{"formula": "LuVN₂", "sg": "P6₃/mmc", "xc": "DFT-PBEsol", "bulk modulus K [GPa]": 256}
{"formula": "LaSn₂BiO₆", "sg": "R3̄", "case": "+1.5% uniaxial strain along [11-20]", "xc": "DFT-PBEsol", "V/N [Å^3/atom]": 16.4}
{"formula": "Co2PtPdSi2", "sg": "P-4m2", "xc": "PET-OMat-S (machine-learned potential)", "V/N [Å^3/atom]": 13.9}
{"formula": "ScSb2O4Cl", "sg": "P4/mmm", "xc": "DFT (r2SCAN)", "elastic constant C13 [GPa]": 37.89, "elastic constant C33 [GPa]": 103.3, "elastic constant C44 [GPa]": 33.75, "νH": 0.261, "longitudinal wave speed cL in a polycrystal [km s⁻¹]": 5.453, "transverse wave speed cT in a polycrystalline solid [km s⁻¹]": 3.103}
{"formula": "Y₃Cu₃AlIn₂", "sg": "Amm2", "case": "Amm2 order with 67% unlike pairs", "xc": "DFT (r2SCAN)", "V/N [Å^3/atom]": 20.3}
{"formula": "ordered SnS₀.₂Te₀.₈", "sg": "Imm2", "xc": "DFT-PBEsol", "V/N [Å^3/atom]": 30.1}
{"formula": "Zr₂Co₂Ni", "sg": "Immm", "case": "-1.6% biaxial strain in the (001) plane", "xc": "DFT (r2SCAN)", "V/N [Å^3/atom]": 14.7}
{"formula": "MgCoNi₃O₈", "sg": "R3̄m", "case": "-1.5% biaxial strain in the (11-20) plane", "xc": "DFT (r2SCAN)", "V/N [Å^3/atom]": 9.8}
{"formula": "CoGeF4", "sg": "C2/c", "xc": "hybrid DFT (HSE06)", "hole effective mass (harmonic mean over directions) [m_e]": 2.530, "largest on-site spin moment [μ_B]": 2.709}
{"formula": "ordered In₀.₅Al₀.₅P₀.₇₅Sb₀.₂₅", "sg": "Cm", "xc": "r²SCANh", "computed minimum direct band gap [eV]": 1.256}
{"formula": "Al6Sn5", "sg": "R-3c", "xc": "LMBJ", "remark": "doubtful: the gap is so narrow that the bands may be inverted", "average electron effective mass [m_e]": 0.07}
{"formula": "C8H8ClNO6", "sg": "P-1", "case": "at 4 GPa", "xc": "rVV10", "remark": "doubtful", "hole effective mass (harmonic mean over directions) [m_e]": 3.117}